formula	symmetry	system	functional	remark	result
the reaction TiCpCl3* + SiI3* → TiCpCl2* + SiClI3* on Si/Ti-terminated C54-TiSi2(131) (axes a < b < c)	-	-	rev-vdW-DF2	this method missed its lab check; only an estimate, as no saddle converged; a reactant or product has no intact minimum	activation barrier from the separately adsorbed reactants 1.67 eV
dimerized Si0.5Ge0.5(100) with OH at the Si end and H at the Ge end of each dimer, on alternating sides of the row	-	etch step (*Ge)2(*GeH)Si(OH) + HBr(g) → (*Ge)2SiBr(OH) + *GeH2 (HBr breaking the Si-Ge dimer bond), fourfold-coordinated Si, initially 1.66 Å from O and 2.39/2.39/2.46 Å from its Ge neighbors, 2.46 Å bond dissociates, 1.22 nm² simulation cell	HSE06-D3(BJ)//r²SCAN+rVV10	not checked against measurements; one random arrangement of the alloy	adsorption energy before reaction (negative if bound) -0.49 eV; reaction energy (from the separated reactants to the product) -1.06 eV
4H-CSi	-	Mg(Si), 4H phase, 0 charge state, C_3v configuration	PBEsol at r²SCAN's lattice	-	mean distance from Mg to 4 C neighbours (for the defect's Mg, 96-site cell, one k-point) 2.099 Å
amorphous In-Ga-O with In:Ga = 2:1	-	O atom (bonded to 2 In and 1 Ga at 1.87 to 2.19 Å), defect-free quenched configuration #3	HSE06 on r²SCAN geometries	such values missed their lab check; a learned potential made the glass	quadrupole coupling C_Q of ¹⁷O 3.66 MHz
Ge	-	(Bi(Ge) + Sn(Ge)) complex, at the measured lattice, charge +1, atom: Ge with 3 Ge at 2.43 to 2.44 Å and 1 Bi at 2.67 Å, 2.7 Å from the defect	r²SCAN ΔSCF	such values missed their lab check; one k-point can split like atoms by about 0.3 eV	core-level Ge 2p binding-energy shift (relative to the perfect crystal) 0.35 eV; initial-state part of the Ge 2p shift (relative to the perfect crystal) 0.40 eV; final-state (screening) part of the Ge 2p shift (relative to the perfect crystal) -0.05 eV
amorphous In-Ga-Zn oxide (In:Ga:Zn = 2:2:1)	-	O atom (neighbours Ga at 1.85 Å (which has 4 O), Ga at 1.91 Å (5 O), In at 2.27 Å (6 O)), defect-free, quenched sample 5, 1 eV broadening, energy scale calibrated to ZnO's measured peak	r²SCAN with a full core hole	not checked against measurements; a learned potential made the glass	peak cross-section of the O K-edge absorption (1st of 4 peaks) 1.41 Mb; peak cross-section of the O K-edge absorption (2nd of 4 peaks) 0.88 Mb; peak cross-section of the O K-edge absorption (3rd of 4 peaks) 0.54 Mb; peak cross-section of the O K-edge absorption (4th of 4 peaks) 0.37 Mb
sinoite (N2OSi2)	-	Cu(Si), spin magnetic moments of 4 and 3 μB in charge states +1 and 0, respectively	DD-r²SCAN	from an extrapolated curve; such barriers missed their lab check, and real ones can be far lower	classical capture barrier from the configuration-coordinate curves (hole capture at charge 0) 0.08 eV
MgO	-	Ti(Mg), charge +1, spin 1/2, about D4h symmetry, nucleus: O with 1 Ti at 2.09 Å and 5 Mg at 2.12 to 2.14 Å, 2.09 Å from the atom with the most spin, mean of 4 alike	r²SCAN on HSE06 geometries	in a test radical the isotropic part was over 25% off the all-electron value	isotropic ¹⁷O hyperfine coupling a -2.69 MHz; axial ¹⁷O hyperfine coupling b (A∥ = a + 2b) -4.09 MHz
gaseous Pd(NH2)(hfac)	-	name: amido(hexafluoroacetylacetonato)palladium	G0W0@ωB97X-D3(BJ)//ωB97X-D3(BJ)	not checked against measurements	binding energy of occupied level 19 (counted from the highest, with levels of like energy grouped) 17.6 eV; binding energy of occupied level 20 (counted from the highest, with levels of like energy grouped) 18.6 eV; binding energy of occupied level 21 (counted from the highest, with levels of like energy grouped) 18.7 eV; binding energy of occupied level 22 (counted from the highest, with levels of like energy grouped) 20.6 eV; binding energy of occupied level 23 (counted from the highest, with levels of like energy grouped) 21.2 eV; binding energy of occupied level 24 (counted from the highest, with levels of like energy grouped) 22.2 eV
single Zn adatom at an A step (with a square microfacet) of Rh(111)	-	-	PBEsol	-	distance to the nearest Rh atom (at the step's foot) 2.53 Å; Bader charge (at the step's foot) 0.35 e; magnitude of its Hirshfeld spin moment (at the step's foot) 0.00 μB
amorphous phase of In-Ga-Zn-O with 3:1:1 cation stoichiometry	-	O atom (bonded to 2 In, 1 Ga and 1 Zn; 2.56 Å from the defect) at an O vacancy holding one H (charge +1; as H on metal; the missing O was bonded to 2 In and 1 Ga; nearest metals Ga at 1.8 Å, In at 2.1 Å, In at 2.6 Å, In at 3.2 Å and In at 3.7 Å)	LAK on r²SCAN geometries	such values missed their lab check; a learned potential made the glass	quadrupole coupling C_Q of ¹⁷O 2.24 MHz
Ga dangling bond (backed by two As and one O) with added SH near the interface of Al2O3 on cation-terminated In0.5Ga0.5As(001)	-	d = 0.4 Å into In0.5Ga0.5As, measured from interface 1 (Al2O3 on the upper, cation-terminated (001) face of In0.5Ga0.5As)	HSE06	one site in one model; the site was built around H, so may be tight; a lower structure may be missing; not checked against measurements	passivation reaction energy (negative if exothermic) exchanging atoms with orthorhombic S8 and H2 molecules (Fermi level at mid-gap of In0.5Ga0.5As) -1.04 eV; passivation reaction energy (negative if exothermic) from H2S, releasing 1/2 H2 (Fermi level at mid-gap of In0.5Ga0.5As) -0.62 eV
La-doped InGaZnO4 (R3m, 11.1% of Zn sites substituted, 1.4×10²¹ cm⁻³)	-	non-SOC calculation, crystal with distinct Ga and Zn layers, ordered array of charge-neutral dopants, undoped lattice constants from r2SCAN	LAK on r²SCAN geometries	not checked against measurements	Fermi level above the conduction band edge 1.266 eV
rutile TiO2	P42/mnm	Mg on Ti's site, net spin 1 μB at charge -1 and 0 μB at charge -2	DD-r²SCAN	one charge is never the lowest (negative U); depends on the cell's size; the host also self-traps holes; such values missed their lab check	vertical photoionization energy (hole release from charge -1) 1.88 eV
transition state of the gas-phase ligand exchange Ir(acac)(CO)2 + AlH(CH3)2 → IrH(CO)2 + Al(acac)(CH3)2	-	singlet path, step 1 of 2; acac: acetylacetonate	ωB97X-D3(BJ)	-	Al-O distance (bond that the reaction forms) 1.91 Å; Al-O Mayer bond order (bond that the reaction forms) 0.49
ZnTe (space group F-43m) doped with 5.6×10²⁰ cm⁻³ As occupying 3.12% of the Te sublattice	-	neutral dopant repeated periodically, cell clamped at the dopant-free r2SCAN+rVV10 lattice, SO coupling ignored	LAK on r²SCAN geometries	not checked against measurements	shift of the valence band edge on doping (aligned at the host's cores) 0.073 eV; spectral weight kept by the valence band edge 97 %; share of the valence band edge on As 4.0 %; shift of the conduction band edge on doping (aligned at the host's cores) 0.014 eV; spectral weight kept by the conduction band edge 99 %; share of the conduction band edge on As 1.8 %